DFT results

| crystal | symmetry | case | theory | remark | result |
|---|---|---|---|---|---|
| GaTaO4 | C2/m, #12 | (110)-oriented surface, 10.8 Å film | HSE12s | - | calculated direct gap Eg,dir 5.682 eV |
| PbZnS2 | P3m1 | P substituting for S (site 4 of 4), 1 in 16 | PET-OMat-S (machine-learned potential) | doubtful: it includes the strain energy of another functional's geometry | substitution energy 1.15 eV |
| SrIn2Bi | Pmmn | (100) surface, 9.7 Å film | MS0 | - | E_vac − EF 3.49 eV |
| Ca2CoCuN2 | Pmmm, #47 | neutral Co-site vacancy, 24-atom cell, from the pure elements | TM | doubtful: it includes the strain energy of another functional's geometry | formation enthalpy 1.60 eV |
| InCuGa2O4 | P-6m2, #187 | (11-20)-oriented surface, 4.5 Å film | GGA-PBEsol | - | surface energy per unit area 1.20 J m-2 |
| Fe2Al | I41/amd | (001) surface, 22.3 Å film | r2SCAN meta-GGA | - | E_vac − EF 4.59 eV |
| LaPt2PdSi2 | C2/m, #12 | - | r2SCAN meta-GGA | - | DOS near EF (about ±0.4 eV) 0.448 states/eV per atom |
| Cr3Co | Cmcm, #63 | (001)-oriented surface, 8.0 Å film | r2SCAN meta-GGA | doubtful: it includes the strain energy of another functional's geometry | surface energy per unit area 2.96 J m-2 |
| Cu7Al6 | R-3m, #166 | Co atom occupying a Cu lattice site (12-fold site), 1 in 28 | r2SCAN meta-GGA | - | DOS near EF (about ±0.4 eV) 0.300 states/eV per atom |
| RuO2 | C2/m, #12 | F atom occupying an O lattice site (site 1 of 3), 1 in 24 | r2SCAN meta-GGA | - | substitution energy -0.55 eV |
| SbSeCl | - | I atom occupying a Cl lattice site in a sheet, 1 in 12 | rVV10 | doubtful | conduction band minimum below the vacuum level 4.66 eV |
| CdSnSiO5 | C2/c | neutral Si vacancy, 48-atom cell | rev-vdW-DF2 | - | total spin magnetic moment of the cell 2 Bohr magnetons; largest atomic spin magnetic moment 0.393 Bohr magnetons |
| TiS3 | P21/m, #11 | Mn atom occupying a S lattice site (site 1 of 3), 1 in 24 | PET-OMat-S (machine-learned potential) | doubtful: it includes the strain energy of another functional's geometry | substitution energy 0.55 eV |
| Ga3TeSeS | - | Al substituting for Ga (next to 1 Ga and 3 Se) in a sheet, 1 in 18 | HSE06 hybrid DFT | doubtful | IP 5.72 eV |
| K2NaGaAs2 | - | thin film exposing the (010) face, about 7 Å thick, with Rb for the outermost K | PBEsol+D3(BJ) | - | IP 1.94 eV |
| MgPbTeSe | P-1 | - | r2SCAN meta-GGA | - | volume 27.6 A^3/atom |
| BaMoO4 | P21/m | (001) surface, 14.9 Å film | BLYP | - | conduction band minimum below the vacuum level 0.94 eV |
| NbCo4Cu | F-43m, #216 | neutral Cu-site vacancy, 24-atom cell, from the pure elements | r2SCAN meta-GGA | - | formation enthalpy 1.88 eV |
| BiSb3S6 | P21/m, #11 | - | DFT-LDA | - | formation energy -0.34 eV atom⁻¹ |
| Zr2TaSe6 | R-3, #148 | - | r2SCAN+D3(BJ) | - | formation energy -1.33 eV atom⁻¹ |
| Ag2ZnAsS4 | I-4 | neutral Zn vacancy, 32-atom cell, from the pure elements | GGA-PBEsol | - | formation enthalpy 1.23 eV |
| HfWTi2O8 | Cmmm | neutral Hf-on-Ti antisite, 24-atom cell | r2SCAN meta-GGA | - | mean radial displacement of the defect's first coordination shell (positive outward) 0.069 Å; greatest distance moved by any host atom 0.096 Å |
| K2SO3 | P-3m1, #164 | Cl atom occupying an O lattice site, 1 in 18 | DFT-LDA | - | total spin magnetic moment of the cell 1 Bohr magnetons; largest atomic spin magnetic moment 0.591 Bohr magnetons |
| Ta3HfO8 | Pmmm | - | SevenNet-0 (machine-learned potential) | - | formation energy -2.83 eV atom⁻¹ |
| ZrNi2Si | P63/mmc | (10-10) surface, 6.8 Å film | r2SCAN meta-GGA | - | DOS near EF (about ±0.2 eV) 0.810 states/eV per atom |
| Ag3Hg2In3Te2Se6 | P1 | - | HSE06 hybrid DFT | - | electron effective mass m* 0.06 m_0 |
| Ti3TaAl4 | P4/mmm, #123 | - | r2SCAN-L | - | DOS near EF (about ±0.4 eV) 0.759 states/eV per atom |
| UCuAs2 | P4/nmm, #129 | (100)-oriented surface, 7.8 Å film | GGA-PBEsol | - | average nearest-neighbor distance ⟨dNN⟩ 2.592 Å; film thickness (nucleus to nucleus) 6.196 Å; separation of the closest pair of atoms 2.350 Å |
| Zr8In2C3N3 | P-3m1 | Pb substituting for Zr (next to 6 C), 1 in 24 | r2SCAN+SOC | doubtful: it includes the strain energy of another functional's geometry | substitution energy 8.06 eV |
| BaPdCuGa | R3m, #160 | (11-20)-oriented surface, 8.7 Å film | GGA-PBEsol | - | E_vac − EF 3.18 eV |
| Co13Pd | Cm, #8 | neutral Co-site vacancy (site 7 of 13), 42-atom cell | HSEsol | doubtful: the run may have ended in a false, metastable or unconverged electronic or spin state | DOS near EF (about ±0.4 eV) 0.320 states/eV per atom; spin polarization ratio near the Fermi energy -42.61 %; total spin magnetic moment of the cell 74.08 Bohr magnetons; largest atomic spin magnetic moment 2.136 Bohr magnetons |
| Pt3Se4Te2 | - | Bi substituting for Pt (next to 3 Se and 3 Te) in a sheet, 1 in 9 | DFT-LDA | doubtful: the moment doesn't fit the electron count, so bands are partly filled on this k-mesh | total spin magnetic moment of the cell 0.857 Bohr magnetons; largest atomic spin magnetic moment 0.053 Bohr magnetons |